DFT results

- MgAg2Au2Ga (Pmc2_1, orthorhombic): DFT-r2SCAN interband imaginary permittivity ε″ at 0.5 eV 116, interband imaginary permittivity ε″ at 0.75 eV 78, interband imaginary permittivity ε″ at 1 eV 48, interband imaginary permittivity ε″ at 1.25 eV 27, interband imaginary permittivity ε″ at 1.5 eV 20, interband imaginary permittivity ε″ at 2 eV 12
- V3C2 (P2_1/m, monoclinic): DFT-r2SCAN interband imaginary permittivity ε″ at 0.5 eV 73, interband imaginary permittivity ε″ at 0.75 eV 41, interband imaginary permittivity ε″ at 1 eV 36, interband imaginary permittivity ε″ at 1.25 eV 32, interband imaginary permittivity ε″ at 1.5 eV 29, interband imaginary permittivity ε″ at 2 eV 24
- YRh3Sn2 (P6/mmm, hexagonal): DFT-r2SCAN interband imaginary permittivity ε″ at 3 eV 7.7, interband imaginary permittivity ε″ at 5 eV 6.7
- ZrIrCu4 (F-43m, cubic): DFT-r2SCAN interband imaginary permittivity ε″ at 3 eV 17, interband imaginary permittivity ε″ at 5 eV 7.9
- Mg2Rh2Ge (P4/mbm, tetragonal): DFT-r2SCAN interband imaginary permittivity ε″ at 0.5 eV 15, interband imaginary permittivity ε″ at 0.75 eV 15, interband imaginary permittivity ε″ at 1 eV 13, interband imaginary permittivity ε″ at 1.25 eV 7.1, interband imaginary permittivity ε″ at 1.5 eV 8.9, interband imaginary permittivity ε″ at 2 eV 13
- Sn4S5 (I4/m, tetragonal): r²SCAN+rVV10 interband imaginary permittivity ε″ at 3 eV 18, interband imaginary permittivity ε″ at 5 eV 8.5
- SrRu2AsP (I4mm, tetragonal): DFT-r2SCAN interband imaginary permittivity ε″ at 3 eV 12, interband imaginary permittivity ε″ at 5 eV 7.7
- DyPo (Fm-3m, cubic): r²SCAN+rVV10 interband imaginary permittivity ε″ at 3 eV 5.0, interband imaginary permittivity ε″ at 5 eV 12
- CaZnIn4 (Cmcm): DFT-r2SCAN interband imaginary permittivity ε″ at 3 eV 11, interband imaginary permittivity ε″ at 5 eV 2.7
- CaZn2In2 (I4/mmm, tetragonal): DFT-r2SCAN interband imaginary permittivity ε″ at 0.5 eV 19, interband imaginary permittivity ε″ at 0.75 eV 19, interband imaginary permittivity ε″ at 1 eV 12, interband imaginary permittivity ε″ at 1.25 eV 12, interband imaginary permittivity ε″ at 1.5 eV 16, interband imaginary permittivity ε″ at 2 eV 26
- MgGaSn2 (Cmmm, orthorhombic): DFT-r2SCAN interband imaginary permittivity ε″ at 3 eV 11, interband imaginary permittivity ε″ at 5 eV 1.9
- Y6CO3N2 (C2/m, monoclinic): DFT-r2SCAN interband imaginary permittivity ε″ at 0.5 eV 1.9, interband imaginary permittivity ε″ at 0.75 eV 0.51, interband imaginary permittivity ε″ at 1 eV 0.25, interband imaginary permittivity ε″ at 1.25 eV 0.18, interband imaginary permittivity ε″ at 1.5 eV 0.23, interband imaginary permittivity ε″ at 2 eV 0.39
- Rb2PaWO6 (Fm-3m, cubic): DFT-r2SCAN interband imaginary permittivity ε″ at 0.5 eV 4.9, interband imaginary permittivity ε″ at 0.75 eV 1.3, interband imaginary permittivity ε″ at 1 eV 1.5, interband imaginary permittivity ε″ at 1.25 eV 6.5, interband imaginary permittivity ε″ at 1.5 eV 3.7, interband imaginary permittivity ε″ at 2 eV 0.89
- Sm3Ni6Ga2 (Im-3m, cubic): DFT-r2SCAN interband imaginary permittivity ε″ at 0.5 eV 97, interband imaginary permittivity ε″ at 0.75 eV 63, interband imaginary permittivity ε″ at 1 eV 38, interband imaginary permittivity ε″ at 1.25 eV 27, interband imaginary permittivity ε″ at 1.5 eV 35, interband imaginary permittivity ε″ at 2 eV 24
- Ta5Mo2 (C2/m): DFT-r2SCAN interband imaginary permittivity ε″ at 0.5 eV 72, interband imaginary permittivity ε″ at 0.75 eV 47, interband imaginary permittivity ε″ at 1 eV 38, interband imaginary permittivity ε″ at 1.25 eV 30, interband imaginary permittivity ε″ at 1.5 eV 22, interband imaginary permittivity ε″ at 2 eV 19
- Mg5PdCu4 (P4/mmm, tetragonal): DFT-r2SCAN interband imaginary permittivity ε″ at 0.5 eV 67, interband imaginary permittivity ε″ at 0.75 eV 39, interband imaginary permittivity ε″ at 1 eV 18, interband imaginary permittivity ε″ at 1.25 eV 11, interband imaginary permittivity ε″ at 1.5 eV 12, interband imaginary permittivity ε″ at 2 eV 14
- Y6Si2PSe3 (C2/m): DFT-r2SCAN interband imaginary permittivity ε″ at 0.5 eV 0.91, interband imaginary permittivity ε″ at 0.75 eV 1.8, interband imaginary permittivity ε″ at 1 eV 3.8, interband imaginary permittivity ε″ at 1.25 eV 7.6, interband imaginary permittivity ε″ at 1.5 eV 10, interband imaginary permittivity ε″ at 2 eV 8.8
- Pd8Si2Bi (C2/m, monoclinic): DFT-r2SCAN interband imaginary permittivity ε″ at 0.5 eV 72, interband imaginary permittivity ε″ at 0.75 eV 40, interband imaginary permittivity ε″ at 1 eV 28, interband imaginary permittivity ε″ at 1.25 eV 21, interband imaginary permittivity ε″ at 1.5 eV 21, interband imaginary permittivity ε″ at 2 eV 17
- AuSe3 (Pnma, orthorhombic): r²SCAN+rVV10 interband imaginary permittivity ε″ at 0.5 eV 16, interband imaginary permittivity ε″ at 0.75 eV 8.7, interband imaginary permittivity ε″ at 1 eV 5.7, interband imaginary permittivity ε″ at 1.25 eV 5.9, interband imaginary permittivity ε″ at 1.5 eV 9.3, interband imaginary permittivity ε″ at 2 eV 8.5
- Ta3In (P4/mmm, tetragonal): DFT-r2SCAN interband imaginary permittivity ε″ at 3 eV 22, interband imaginary permittivity ε″ at 5 eV 14
- HfNbMn (I4mm, tetragonal): DFT-r2SCAN interband imaginary permittivity ε″ at 0.5 eV 50, interband imaginary permittivity ε″ at 0.75 eV 35, interband imaginary permittivity ε″ at 1 eV 21, interband imaginary permittivity ε″ at 1.25 eV 21, interband imaginary permittivity ε″ at 1.5 eV 27, interband imaginary permittivity ε″ at 2 eV 32
- LaPtGe3 (I4mm, tetragonal): DFT-r2SCAN interband imaginary permittivity ε″ at 3 eV 21, interband imaginary permittivity ε″ at 5 eV 6.7
- Au2PdGa (Fmmm, orthorhombic): DFT-r2SCAN interband imaginary permittivity ε″ at 0.5 eV 55, interband imaginary permittivity ε″ at 0.75 eV 38, interband imaginary permittivity ε″ at 1 eV 37, interband imaginary permittivity ε″ at 1.25 eV 31, interband imaginary permittivity ε″ at 1.5 eV 31, interband imaginary permittivity ε″ at 2 eV 16
- BaMgGaGe2 (I-4m2, tetragonal): DFT-r2SCAN interband imaginary permittivity ε″ at 3 eV 16, interband imaginary permittivity ε″ at 5 eV 6.7
- La2GaAl2Si (P-6m2, hexagonal): DFT-r2SCAN interband imaginary permittivity ε″ at 3 eV 14, interband imaginary permittivity ε″ at 5 eV 9.5
- NbFeCoIr (Pmmm, orthorhombic): DFT-r2SCAN interband imaginary permittivity ε″ at 0.5 eV 26, interband imaginary permittivity ε″ at 0.75 eV 25, interband imaginary permittivity ε″ at 1 eV 20, interband imaginary permittivity ε″ at 1.25 eV 30, interband imaginary permittivity ε″ at 1.5 eV 33, interband imaginary permittivity ε″ at 2 eV 48
- HfFePt2 (P4/mmm, tetragonal): DFT-r2SCAN interband imaginary permittivity ε″ at 3 eV 21, interband imaginary permittivity ε″ at 5 eV 10
- Ti5CrFe4 (P4/mmm, tetragonal): DFT-r2SCAN interband imaginary permittivity ε″ at 0.5 eV 33, interband imaginary permittivity ε″ at 0.75 eV 21, interband imaginary permittivity ε″ at 1 eV 20, interband imaginary permittivity ε″ at 1.25 eV 23, interband imaginary permittivity ε″ at 1.5 eV 24, interband imaginary permittivity ε″ at 2 eV 34
- La2RuCuZn (P2_1/m, monoclinic): DFT-r2SCAN interband imaginary permittivity ε″ at 0.5 eV 66, interband imaginary permittivity ε″ at 0.75 eV 56, interband imaginary permittivity ε″ at 1 eV 44, interband imaginary permittivity ε″ at 1.25 eV 34, interband imaginary permittivity ε″ at 1.5 eV 28, interband imaginary permittivity ε″ at 2 eV 25
- Pt4SnGe (C2/c): DFT-r2SCAN interband imaginary permittivity ε″ at 0.5 eV 52, interband imaginary permittivity ε″ at 0.75 eV 42, interband imaginary permittivity ε″ at 1 eV 35, interband imaginary permittivity ε″ at 1.25 eV 30, interband imaginary permittivity ε″ at 1.5 eV 28, interband imaginary permittivity ε″ at 2 eV 20
- HfTiCSe (R3m, rhombohedral): DFT-r2SCAN interband imaginary permittivity ε″ at 3 eV 10, interband imaginary permittivity ε″ at 5 eV 12
- SrCaZn (I4mm): DFT-r2SCAN interband imaginary permittivity ε″ at 3 eV 3.0, interband imaginary permittivity ε″ at 5 eV 3.6